Calculated properties

Compound  Functional  Radius of the largest interstitial hole, to the nearest nucleus [Å]
asymmetric 48.2° grain boundary (5 -7 1)/(-1 -1 1) (Σ15) in fcc Ir  DFT (r2SCAN)  2.17